Simulation summary

1. gas-phase reaction ZnMe2 + H2O → ZnMe(OH) + CH4: ωB97M(2)//PBE0-D3(BJ) (remark: not checked against measurements) 298 K reaction enthalpy -65.1 kJ mol⁻¹
2. α-quartz SiO$_{2}$, C atom occupying a Si lattice site complexed with a native O interstitial, charge +1, spin 1/2, about C1 symmetry, nucleus: O with 1 O at 1.33 Å and 1 Si at 1.71 Å, 1.33 Å from the atom with the most spin: DFT-HSE06 a$_{iso}$(¹⁷O) -25.4 MHz, uniaxial hyperfine constant b of the oxygen-17 nucleus (A∥ = a + 2b) -48.6 MHz, electric quadrupole interaction constant eQV_zz/h of O-17 -12.7 MHz, quadrupolar asymmetry parameter η$_{Q}$ 0.19, N↑ − N↓ in the atom's Voronoi cell 0.254 electrons, s contribution to the site's PAW-sphere spin magnetisation 0.004 electrons
3. molecule of O$_{2}$ occupying an interstice in an amorphous oxide of Ga and Zn in the atomic ratio 1:5, cavity-adjacent position occupied in the 0 charge state by spin-triplet O$_{2}$, with a 2.47 Å Zn–O bond and the second O uncoordinated by metal: HSE06 (relaxed in HSE06) (remark: a learned potential made the glass; not checked against measurements, and a related check on crystals missed; one site in one model; includes a lasting rearrangement of the glass) effective correlation energy U -0.17 eV
4. a stack of MoS2, WS2 and MoS2 (bottom to top) in AbA BcB AbA stacking, sites lettered from the bottom, anions in capitals, strained to a common lattice: HSE06 on r²SCAN+rVV10 geometries (remark: not checked against measurements) valence band maximum at the Γ point with respect to the top-surface vacuum level -5.660 eV, VBM weight on layer 1 from the bottom 16 %, VBM weight on layer 2 from the bottom 68 %, VBM weight on layer 3 from the bottom 16 %, CBM energy at the K point referenced to the top-surface vacuum level -4.221 eV, contribution of layer 1 from the bottom to the conduction band minimum 50 %
5. bare C54-TiSi2(001), tricarbonyl(trimethylenemethane)ruthenium adsorbed on a full inhibitor layer of acetic acid (bound by AcOH → C2H3O2* + H*; 3.2 per nm²), 1.57 nm² cell: rev-vdW-DF2//r²SCAN+rVV10 (remark: not checked against measurements; the slab has a lower form) molecular adsorption energy (negative if bound) -0.62 eV
6. gas-phase dissociation AlCl2(StBu)⁺ → AlCl2 + StBu⁺ (rearranged): ωB97M-V//ωB97X-D3(BJ) (remark: not checked against measurements) dissociation energy at 0 K 1.28 eV
7. gas-phase dissociative ionization e⁻ + AlCpCl2 → AlCl2 + Cp⁺ + 2 e⁻: PBE0-D3(BJ)//ωB97X-D3(BJ) (remark: not checked against measurements) E$_{th}$ (thermochemical, 0 K) 11.61 eV
8. the gas-phase dissociation WHF3⁻ → WHF2 + F⁻: ωB97M-V//ωB97X-D3(BJ) (remark: not checked against measurements; a ground state's spin is unsure) dissociation energy at 0 K 3.75 eV